[r2SCAN+rVV10] monoclinic NBBF (Cc, No. 9): lowest optical vibration at Γ = 50 cm⁻¹, highest vibration at Γ, with the longitudinal shift = 1444 cm⁻¹
[r2SCAN+rVV10] monoclinic magnesium metaphosphate (C2/c, No. 15): lowest optical vibration at Γ = 86 cm⁻¹, highest vibration at Γ, with the longitudinal shift = 1383 cm⁻¹
[r2SCAN+D4] LaIO4 (Pc): lowest optical vibration at Γ = 13 cm⁻¹, highest vibration at Γ, with the longitudinal shift = 814 cm⁻¹, least principal static permittivity = 16.16
[r2SCAN+rVV10] cubic NaFr₂AsI₆ (Fm-3m, No. 225): lowest optical vibration at Γ = 8 cm⁻¹, highest vibration at Γ, with the longitudinal shift = 178 cm⁻¹
[r2SCAN+rVV10] rhombohedral AgLuTe₂ (R-3m, No. 166): lowest optical vibration at Γ = 47 cm⁻¹, top vibration frequency = 158 cm⁻¹
[r2SCAN+rVV10] orthorhombic NaTe (Cmcm, No. 63): lowest optical vibration at Γ = -38 cm⁻¹, highest vibration at Γ, with the longitudinal shift = 221 cm⁻¹
[r2SCAN+rVV10] cubic sodium hexafluoroscandate (Fm-3m, No. 225): lowest optical vibration at Γ = -142 cm⁻¹, highest vibration at Γ, with the longitudinal shift = 633 cm⁻¹
[r2SCAN+rVV10] orthorhombic AlHgS₂ (Amm2, No. 38): lowest optical vibration at Γ = -17 cm⁻¹, highest vibration at Γ, with the longitudinal shift = 513 cm⁻¹
[r2SCAN+rVV10] monoclinic BiTlCl₄ (P2/c, No. 13): lowest optical vibration at Γ = 29 cm⁻¹, highest vibration at Γ, with the longitudinal shift = 289 cm⁻¹, mean frequency of the polar vibrations = 68 cm⁻¹
[r2SCAN+rVV10] trigonal antimony telluroiodide (P3m1, No. 156): lowest optical vibration at Γ = 65 cm⁻¹, highest vibration at Γ, with the longitudinal shift = 184 cm⁻¹, mean frequency of the polar vibrations = 71 cm⁻¹
[r2SCAN+rVV10] hexagonal LiNaS (P6₃/mmc, No. 194): lowest optical vibration at Γ = 87 cm⁻¹, highest vibration at Γ, with the longitudinal shift = 517 cm⁻¹, mean frequency of the polar vibrations = 95 cm⁻¹
[r2SCAN+D4] AgC4N3 (Ima2): lowest optical vibration at Γ = 39 cm⁻¹, highest vibration at Γ, with the longitudinal shift = 2303 cm⁻¹
[r2SCAN+rVV10] monoclinic Bi₂LuS₄Cl (C2/m, No. 12): lowest optical vibration at Γ = 39 cm⁻¹, highest vibration at Γ, with the longitudinal shift = 316 cm⁻¹, mean frequency of the polar vibrations = 59 cm⁻¹
[r2SCAN+rVV10] cubic Tl₂TeBr₆ (Fm-3m, No. 225): lowest optical vibration at Γ = -35 cm⁻¹, highest vibration at Γ, with the longitudinal shift = 226 cm⁻¹
[r2SCAN+D4] trigonal Cd₂LiBr₂Cl₃ (P3m1, No. 156): lowest optical vibration at Γ = 18 cm⁻¹, highest vibration at Γ, with the longitudinal shift = 447 cm⁻¹, least principal static permittivity = 7.44
[r2SCAN+rVV10] orthorhombic RbCl₃ (Pnma, No. 62): lowest optical vibration at Γ = 34 cm⁻¹, highest vibration at Γ, with the longitudinal shift = 367 cm⁻¹
[r2SCAN+rVV10] hexagonal Pt₂TlS₃ (P6₃mc, No. 186): lowest optical vibration at Γ = 26 cm⁻¹, highest vibration at Γ, with the longitudinal shift = 357 cm⁻¹
[r2SCAN+rVV10] orthorhombic OsAsP (Pmn2₁, No. 31): lowest optical vibration at Γ = 146 cm⁻¹, highest vibration at Γ, with the longitudinal shift = 493 cm⁻¹, mean frequency of the polar vibrations = 216 cm⁻¹
[r2SCAN+rVV10] tetragonal AgKSe (P4/nmm, No. 129): lowest optical vibration at Γ = 45 cm⁻¹, top vibration frequency = 172 cm⁻¹
[r2SCAN+rVV10] HgMoO4 (C2/c): lowest optical vibration at Γ = 67 cm⁻¹, highest vibration at Γ, with the longitudinal shift = 957 cm⁻¹, mean frequency of the polar vibrations = 126 cm⁻¹
[r2SCAN+rVV10] rhombohedral aluminum fluoride: lowest optical vibration at Γ = 144 cm⁻¹, highest vibration at Γ, with the longitudinal shift = 812 cm⁻¹
[r2SCAN+rVV10] orthorhombic HfRb₂As₂ (Ibam, No. 72): lowest optical vibration at Γ = 49 cm⁻¹, highest vibration at Γ, with the longitudinal shift = 240 cm⁻¹
[r2SCAN+rVV10] rhombohedral cesium lead fluoride (R3m, No. 160): lowest optical vibration at Γ = 32 cm⁻¹, highest vibration at Γ, with the longitudinal shift = 369 cm⁻¹, mean frequency of the polar vibrations = 45 cm⁻¹
[r2SCAN+rVV10] Cs2Se (Pnma): lowest optical vibration at Γ = 27 cm⁻¹, highest vibration at Γ, with the longitudinal shift = 141 cm⁻¹